DFT results

[r²SCAN] Al2UO6 (space group C2/m, no. 12): net magnetization = 0.00 μB per atom
[GGA-PBEsol] Li3MgCd2P3 (space group Imm2): net magnetization = 0.00 μB per atom
[r²SCAN+rVV10] K3AgTe2 (space group Ibam): net magnetization = 0.00 μB per atom
[r²SCAN] Ba2Au2Al6Si3 (space group I4mm, no. 107): net magnetization = 0.00 μB per atom
[optB86b-vdW] Bi2Ta3S6 (space group P6_3/mcm, no. 193): net magnetization = 0.00 μB per atom
[GGA-PBEsol] TiNbTlC (space group P-6m2, no. 187): net magnetization = 0.00 μB per atom
[HSE] PbS (space group P6_3/mmc, no. 194): net magnetization = 0.00 μB per atom
[r²SCAN] LaScO3 (space group Imma, no. 74): net magnetization = 0.00 μB per atom
[r²SCAN] SrPd3H (space group Pm-3m): net magnetization = 0.00 μB per atom
[LDA] Ni3GaTe2 (space group P63/mmc): net magnetization = 0.00 μB per atom
[r²SCAN] Nb4ZnC3 (space group R-3m): net magnetization = 0.00 μB per atom
[GGA-PBEsol] HfTcH (space group P4/mmm, no. 123): net magnetization = 0.00 μB per atom
[r²SCAN] CsAu(IO3)4 (space group C2, no. 5): net magnetization = 0.00 μB per atom
[optB86b-vdW] RbRhP (space group P4/nmm, no. 129): net magnetization = 0.00 μB per atom
[HSE] cubic perovskite CsMgF3: net magnetization = 0.00 μB per atom
[r²SCAN] Sc16O21 (space group P-1, no. 2): net magnetization = 0.00 μB per atom
[GGA-PBEsol] SrPdP (space group P-6m2, no. 187): net magnetization = 0.00 μB per atom
[HSE06+D3] Al2Se3 (space group Cc, no. 9): net magnetization = 0.00 μB per atom
[HSE] CuBeP (space group F-43m, no. 216): net magnetization = 0.00 μB per atom
[r²SCAN+rVV10] Na4MgW3O12 (space group Cc): net magnetization = 0.00 μB per atom
[r²SCAN+rVV10] RbH2I2Br (space group Cm, no. 8): net magnetization = 0.00 μB per atom
[r²SCAN] Li3PdH3 (space group P63/m): net magnetization = 0.00 μB per atom
[r²SCAN] GeSiO4 (space group Cmmm, no. 65): net magnetization = 0.00 μB per atom
[LDA] YZnGa (space group P-6m2): net magnetization = 0.00 μB per atom